DFT results

When Nb1 O12 P6 (space group #148) is calculated with SevenNet-l3i5 (machine-learned potential), the elastic modulus C11 is -0.84 GPa, the elastic modulus C12 is 1.14 GPa, the elastic modulus C13 is -0.21 GPa, the elastic modulus C33 is 5.37 GPa and the elastic modulus C44 is 0.43 GPa.

We ran DFT (PBEsol) on Ca1 F6 Re1 (space group #166) (remark: doubtful: the cell is unstable against strain in DFT) and found that its elastic modulus C11 is -8.79 GPa, its elastic modulus C12 is 155.2 GPa, its elastic modulus C13 is 48.83 GPa, its elastic modulus C33 is 136.5 GPa and its elastic modulus C44 is -48.08 GPa.

When Mg4Pt2PdAg (space group R-3m) is calculated with EAM (force field), the elastic modulus C11 is 191.0 GPa, the elastic modulus C12 is 87.94 GPa, the elastic modulus C13 is 59.16 GPa, the elastic modulus C33 is 214.6 GPa and the elastic modulus C44 is 24.20 GPa.

When Hf1 Ir2 Mn1 (space group #225) is calculated with CHGNet 0.3.0 (machine-learned potential), the elastic modulus C11 is 127.6 GPa, the elastic modulus C12 is 120.8 GPa and the elastic modulus C44 is -39.60 GPa.

We ran r2SCAN meta-GGA on Br1 Cs1 F2 (space group #194) (on the lattice of CsIF2) and found that its elastic modulus C11 is 15.42 GPa, its elastic modulus C12 is 8.62 GPa, its elastic modulus C13 is 7.86 GPa, its elastic modulus C33 is 14.27 GPa and its elastic modulus C44 is -0.21 GPa.

We ran r2SCAN meta-GGA on CrIr2Ge (space group Fm-3m) (remark: doubtful: the cell is unstable against strain in DFT) and found that its elastic modulus C11 is 189.9 GPa, its elastic modulus C12 is 276.3 GPa and its elastic modulus C44 is 98.34 GPa.

We ran SevenNet-0 (machine-learned potential) on La4SbS7 (space group P-4m2) and found that its elastic modulus C11 is 114.0 GPa, its elastic modulus C12 is 62.10 GPa, its elastic modulus C13 is 28.74 GPa, its elastic modulus C33 is 97.51 GPa and its elastic modulus C44 is -19.74 GPa.

When Co1 P2 (space group #205) is calculated with PET-OMat-S (machine-learned potential) (remark: doubtful: the cell is unstable against strain in DFT), the elastic modulus C11 is 170.2 GPa, the elastic modulus C12 is 157.8 GPa and the elastic modulus C44 is -3.72 GPa.

We ran DFT (PBEsol) on Ca1 F6 Os1 (space group #166) (remark: doubtful: the cell is unstable against strain in DFT) and found that its elastic modulus C11 is -12.61 GPa, its elastic modulus C12 is 155.1 GPa, its elastic modulus C13 is 53.48 GPa, its elastic modulus C33 is 138.3 GPa and its elastic modulus C44 is -205.2 GPa.

We ran r2SCAN meta-GGA on LaPt2Ga2 (space group P4/nmm) (remark: doubtful: the cell is unstable against strain in DFT) and found that its elastic modulus C11 is 149.8 GPa, its elastic modulus C12 is 86.62 GPa, its elastic modulus C13 is 130.6 GPa, its elastic modulus C33 is 153.4 GPa and its elastic modulus C44 is 43.15 GPa.

When As1 Ga4 N1 Sb2 (space group #156) is calculated with PET-OMat-S (machine-learned potential), the elastic modulus C11 is -17.44 GPa, the elastic modulus C12 is 133.1 GPa, the elastic modulus C13 is 32.64 GPa, the elastic modulus C33 is 110.1 GPa and the elastic modulus C44 is 20.25 GPa.

We ran r2SCAN+D3(BJ) on CH4N2O (space group #129) and found that its elastic modulus C11 is 39.14 GPa, its elastic modulus C12 is 14.36 GPa, its elastic modulus C13 is 16.63 GPa, its elastic modulus C33 is 70.01 GPa and its elastic modulus C44 is -1.43 GPa.

When Cu2 Ni1 Sn1 (space group #160) is calculated with PET-OMat-S (machine-learned potential), the elastic modulus C11 is 198.5 GPa, the elastic modulus C12 is 108.3 GPa, the elastic modulus C13 is 79.24 GPa, the elastic modulus C33 is 222.2 GPa and the elastic modulus C44 is 21.30 GPa.

When Ag3 F3 O3 S1 (space group #146) is calculated with SevenNet-0 (machine-learned potential) (remark: doubtful: the cell is unstable against strain in DFT), the elastic modulus C11 is 17.31 GPa, the elastic modulus C12 is 29.46 GPa, the elastic modulus C13 is 6.31 GPa, the elastic modulus C33 is 19.82 GPa and the elastic modulus C44 is 0.43 GPa.

When Nb1 S1 Te1 (space group #216) is calculated with r2SCAN meta-GGA (remark: doubtful: the cell is unstable against strain in DFT), the elastic modulus C11 is 16.20 GPa, the elastic modulus C12 is 59.02 GPa and the elastic modulus C44 is -21.39 GPa.

We ran SevenNet-l3i5 (machine-learned potential) on Cu1 Nb1 (space group #221) (on the lattice of CuHf) and found that its elastic modulus C11 is 78.75 GPa, its elastic modulus C12 is 99.51 GPa and its elastic modulus C44 is 57.83 GPa.

We ran MACE-MPA-0 (machine-learned potential) on Ge2 Ni1 Pt2 V1 (space group #115) and found that its elastic modulus C11 is 190.0 GPa, its elastic modulus C12 is 135.2 GPa, its elastic modulus C13 is 131.5 GPa, its elastic modulus C33 is 270.8 GPa and its elastic modulus C44 is -93.35 GPa.

When Ge2 Si2 U3 (space group #139) is calculated with MACE-MPA-0 (machine-learned potential), the elastic modulus C11 is 132.7 GPa, the elastic modulus C12 is 93.01 GPa, the elastic modulus C13 is 37.36 GPa, the elastic modulus C33 is 181.8 GPa and the elastic modulus C44 is -12.16 GPa.

When La1 Li1 O2 (space group #166) is calculated with DFT (PBEsol) (remark: doubtful: the cell is unstable against strain in DFT), the elastic modulus C11 is 176.8 GPa, the elastic modulus C12 is 85.28 GPa, the elastic modulus C13 is 38.45 GPa, the elastic modulus C33 is 61.02 GPa and the elastic modulus C44 is 24.61 GPa.

When Ba1 Ni3 Si1 (space group #129) (on the lattice of BaAu3Si) is calculated with SevenNet-0 (machine-learned potential), the elastic modulus C11 is 37.08 GPa, the elastic modulus C12 is 22.73 GPa, the elastic modulus C13 is 3.51 GPa, the elastic modulus C33 is -12.19 GPa and the elastic modulus C44 is 9.18 GPa.

When Bi1 Hg1 Sn1 (space group #107) is calculated with MACE-MPA-0 (machine-learned potential), the elastic modulus C11 is 35.59 GPa, the elastic modulus C12 is 22.33 GPa, the elastic modulus C13 is 23.39 GPa, the elastic modulus C33 is 26.71 GPa and the elastic modulus C44 is -2.57 GPa.

We ran SevenNet-0+D3(BJ) (machine-learned potential) on LiHg2TlSe4 (space group I-42m) and found that its elastic modulus C11 is 19.27 GPa, its elastic modulus C12 is 58.03 GPa, its elastic modulus C13 is 36.93 GPa, its elastic modulus C33 is 51.34 GPa and its elastic modulus C44 is 9.03 GPa.

When LaP2 (space group Fm-3m) is calculated with DFT-LDA (remark: doubtful: the cell is unstable against strain in DFT), the elastic modulus C11 is -16.69 GPa, the elastic modulus C12 is 103.7 GPa and the elastic modulus C44 is 25.75 GPa.

We ran MACE-MPA-0 (machine-learned potential) on Al2 Ge1 O2 (space group #139) and found that its elastic modulus C11 is 124.0 GPa, its elastic modulus C12 is 139.2 GPa, its elastic modulus C13 is -2.36 GPa, its elastic modulus C33 is 92.69 GPa and its elastic modulus C44 is -26.68 GPa.

When Sr2IrPtO6 (space group P-3m1) is calculated with MACE-MPA-0 (machine-learned potential), the elastic modulus C11 is 136.3 GPa, the elastic modulus C12 is 59.08 GPa, the elastic modulus C13 is 46.89 GPa, the elastic modulus C33 is 166.3 GPa and the elastic modulus C44 is -22.10 GPa.

We ran DFT (PBEsol) on Al1 Cu1 (space group #221) (remark: doubtful: the cell is unstable against strain in DFT) and found that its elastic modulus C11 is 117.2 GPa, its elastic modulus C12 is 138.5 GPa and its elastic modulus C44 is 54.37 GPa.

When K2CdSiS4 (space group I-42m) is calculated with PET-MAD-S 1.6 (machine-learned potential) (remark: doubtful: the cell is unstable against strain in DFT), the elastic modulus C11 is 43.53 GPa, the elastic modulus C12 is 34.33 GPa, the elastic modulus C13 is 23.53 GPa, the elastic modulus C33 is 75.37 GPa and the elastic modulus C44 is -1.39 GPa.

When Ge1 Ta1 Ti1 (space group #129) is calculated with PET-OMat-S (machine-learned potential), the elastic modulus C11 is 157.5 GPa, the elastic modulus C12 is 182.4 GPa, the elastic modulus C13 is 81.45 GPa, the elastic modulus C33 is 295.9 GPa and the elastic modulus C44 is 40.64 GPa.

When CsNa2TaSe4 (space group I-42m) (on the lattice of CsNa2VSe4) is calculated with PET-MAD-S 1.6+D3(BJ) (machine-learned potential), the elastic modulus C11 is 49.48 GPa, the elastic modulus C12 is 26.20 GPa, the elastic modulus C13 is 15.46 GPa, the elastic modulus C33 is 35.72 GPa and the elastic modulus C44 is 2.53 GPa.

When AgCdSbS4 (space group I-4) (on the lattice of AgCdPS4) is calculated with PET-OMat-S+D3(BJ) (machine-learned potential), the elastic modulus C11 is 45.19 GPa, the elastic modulus C12 is 25.35 GPa, the elastic modulus C13 is 37.70 GPa, the elastic modulus C33 is 39.81 GPa and the elastic modulus C44 is 15.44 GPa.

When HfPt3Zn2 (space group P4/mmm) is calculated with PET-MAD-S 1.6 (machine-learned potential) (remark: doubtful: it relaxed to a cell whose proportions differ from the given one's by over 8%), the elastic modulus C11 is 134.4 GPa, the elastic modulus C12 is 171.5 GPa, the elastic modulus C13 is 157.8 GPa, the elastic modulus C33 is 190.9 GPa and the elastic modulus C44 is 77.65 GPa.

We ran r2SCAN meta-GGA on Al3 Co1 Ni2 (space group #123) (on the lattice of CoNi2Ga3) (remark: doubtful: two programs disagree under PBEsol) and found that its elastic modulus C11 is 277.0 GPa, its elastic modulus C33 is 214.6 GPa, its Poisson's ratio (Voigt–Reuss–Hill average) is 0.262 and its speed of sound (longitudinal, polycrystalline) is 7.005 km/s.